DFT results

IrAsTe (P213) was studied in r2SCAN+rVV10, where its formation energy equals -0.5 eV/atom.

Ac2OTe4 (Amm2) was studied in r2SCAN, where its least plasma energy over polarisations equals 0.01 eV, its ratio of the second-greatest to the greatest of the three principal plasma energies equals 1, its share of sunlight that a flat surface absorbs equals 41 %, its transmittance of daylight through a film 10 nm thick equals 87 %, its plasmonic quality −ε1/ε2 at 633 nm equals 1.80 and its reflectance at 633 nm equals 66 %.

Within r2SCAN+rVV10, CsTbO2 (P63/mmc) is found to have a highest vibration at Γ, without the longitudinal shift of 479 cm⁻¹, a frequency of the strongest infrared line of 227 cm⁻¹, a share of the strongest infrared line in the strength of all of 71 %, a strength of the strongest infrared line of 1988 km/mol per formula unit and a strength per volume of all the infrared lines of 37.81 km/mol per Å³.

tau-manganese aluminum (P4/mmm) (double counting: fixed, bands: r2scan, kelvin: 600, wavelength: 5000) was studied in r2SCAN+DMFT at 600 K with a fixed double counting, where its paramagnet's gap in DMFT's optics equals 0.0 eV, its reflectance at 5000 nm by DMFT equals 83 % and its solar absorptance of a flat surface by DMFT equals 44 %.

Within r2SCAN, CdKRbSn (Pmmn) (gap: HSE06, wavelength: 589, thickness: 30) is found to have a calculated Kane energy of the transition across the least direct gap of 0.00 eV.

B20 cobalt monosilicide (P2$_{1}$3) was studied in r2SCAN, where its width of the hyperbolic range of photon energy equals 0.00 eV, its chroma C* equals 3, its lightness L* equals 72, its redness a* equals -3, its yellowness b* equals 1 and its share of sunlight that a flat surface absorbs equals 54 %.

NNbO$_{3}$Ti (P1) was studied in r2SCAN, where its volume equals 10 Å³/atom.

Ba2AuBi (Fm-3m) was studied in r2SCAN+rVV10, where its formation energy equals -1.0 eV/atom.

Within r2SCAN+rVV10, LiGaGeSe4 (I-4) is found to have a density of 4.59 g/cm³ and a cohesive energy of 3.48 eV/atom.

Within r2SCAN, LaBeSbO5 (C2/c) is found to have a calculated least direct gap of 4.24 eV.

Within r2SCAN+rVV10, Lu3Cu3Sb4 (I-43d) (temperature: 300) is found to have a lattice thermal conductivity in its best direction at 300 K by the Boltzmann equation in r2SCAN of 2.04 W/(m K), a mean lattice thermal conductivity with one isotope of each element at 300 K by the Boltzmann equation in r2SCAN of 2.04 W/(m K), a share of the heat-carrying phonons' scattering that is by four-phonon collisions at 300 K by the Boltzmann equation in r2SCAN of 4.0 %, a free path beyond which half of the heat is carried at 300 K by the Boltzmann equation in r2SCAN of 41.9 nm, a lattice thermal conductivity along a at 300 K by the Boltzmann equation in r2SCAN of 2.04 W/(m K) and a lattice thermal conductivity along b at 300 K by the Boltzmann equation in r2SCAN of 2.04 W/(m K).

Within r2SCAN, AlK$_{5}$O$_{4}$ (Pca2$_{1}$) is found to have a formation energy of -1.8 eV/atom.

Au$_{4}$HfZr (P4/mmm) was studied in r2SCAN (remark: the magnetic order is undecided), where its largest atomic moment equals 0.22 μB, its magnetisation equals 0.02 T, its size of the spin polarisation at Fermi level equals 1 % and its lead of parallel spins over the best other order equals 2 meV per magnetic atom.

Mo$_{2}$S$_{4}$Te$_{6}$W$_{3}$ (P1) was studied in HSE06, where its calculated band gap equals 1.6 eV.

Zr3Ni2CuSn3 (P3m1) was studied in r2SCAN, where its shear modulus equals 74 GPa and its Young's modulus equals 186 GPa.

Within r2SCAN+rVV10, Cs$_{3}$Rb$_{6}$Re$_{12}$SeTe$_{29}$Tl$_{3}$ (R3) is found to have a shear modulus of 9 GPa and a Young's modulus of 24 GPa.

Within HSE06, Hg$_{3}$MgTe$_{4}$ (I$\bar{4}$2m) is found to have a calculated band gap of 0.8 eV.

Within HSE06, AlO$_{4}$W (C2/m) (temperature: 300) is found to have a lattice thermal conductivity in its best direction at 300 K by the Boltzmann equation in HSE06 of 44.95 W/(m K), a mean lattice thermal conductivity with one isotope of each element at 300 K by the Boltzmann equation in HSE06 of 32.63 W/(m K), a share of the heat-carrying phonons' scattering that is by four-phonon collisions at 300 K by the Boltzmann equation in HSE06 of 2.0 %, a free path beyond which half of the heat is carried at 300 K by the Boltzmann equation in HSE06 of 71.9 nm, a lattice thermal conductivity along a at 300 K by the Boltzmann equation in HSE06 of 24.85 W/(m K) and a lattice thermal conductivity along b at 300 K by the Boltzmann equation in HSE06 of 44.95 W/(m K).

Within r2SCAN, a (0001)-oriented surface of H$_{7}$NbTi$_{2}$ (P$\bar{3}$m1) is found to have a surface energy of 0.7 J/m2.

BInO$_{2}$ (P4$_{1}$) was studied in r2SCAN, where its volume equals 15 Å³/atom.

Within r2SCAN, Al$_{2}$Na$_{3}$O$_{12}$V$_{3}$ (Ia$\bar{3}$d) is found to have a net magnetic moment of 0.0 μB/atom.

Within r2SCAN+rVV10, LiNbO3-type ZnTiO3 (R3c) is found to have a net magnetic moment of 0.0 μB/atom.

Within r2SCAN, Al$_{2}$S$_{4}$SeSi (Imm2) is found to have a volume of 23 Å³/atom.

Within r2SCAN, C$_{2}$N$_{2}$Ta$_{3}$Ti (R$\bar{3}$m) is found to have a net magnetic moment of 0.0 μB/atom.